Calculated properties

compound  space group  case  method  remark  result
Al6BSb7  R3m  -  DFT (PBEsol)  -  formation energy 0.04 eV/atom
Sc2Mn3Fe  R-3m, No. 166  -  r2SCAN meta-GGA  -  density of states within about 0.2 eV of the Fermi level 0.867 states/eV per atom; spin polarisation near the Fermi level -23.85 %; largest spin moment on one atom 2.375 μB
PtNi4  I4/m, No. 87  uniaxially strained by -4.5% along [110], zero transverse strain  MEAM (force field)  -  lowest optical phonon at the zone centre (negative if imaginary) 175.8 cm⁻¹
Ca2Rh3Cu  R-3m, No. 166  -  vdW-DF-cx  doubtful: it includes the strain energy of another functional's geometry  formation energy -0.35 eV/atom
SrCr2C2  I4/mmm, No. 139  -  DFT (PBEsol)  -  lowest optical phonon at the zone centre (negative if imaginary) 87.46 cm⁻¹
CaLaAg2As2  P-3m1, No. 164  keeping the CaLaPd2As2 lattice  DFT (PBEsol)  -  phonon-limited resistivity at 300 K 70.3 μΩ cm
Cs3RbAu2P2  Pm  -  DFT (PBEsol)  -  mean electron effective mass 0.38 m_e
ordered Hg0.2Cd0.8S0.2Te0.8  R3m, No. 160  -0.8% (0001) biaxial strain  r2SCAN meta-GGA  -  energy relative to the unstrained cell 0.980 meV/atom; mean in-plane stress, positive in tension -0.599 GPa
MnPt5  Cmmm  +2% biaxial strain in the (010) plane  DFT (PBEsol)  -  theoretical band gap 0.00 eV
NaPdPS4  I4/mcm, No. 140  -  HSE12  -  theoretical band gap 2.72 eV
Ru2CoAl3  P4/mmm  -  DFT (PBEsol)  -  volume 12.6 Å³/atom
MgYAu2Zn2  P-3m1, No. 164  -  HSE06 hybrid DFT  -  volume 19.2 Å³/atom